Computed values

Cl-covered Au(100) at a coverage of 5.9 Cl atoms/nm², starting from the clean surface, A = 1.34 nm² per surface cell
functional: r2SCAN+rVV10
remark: from a provisional projection
average Cl–Au ICOHP of added Cl bonded to 2 Au: -1.65 eV
mean ICOBI per Cl–Au bond, added Cl with 2 Au neighbours: 0.27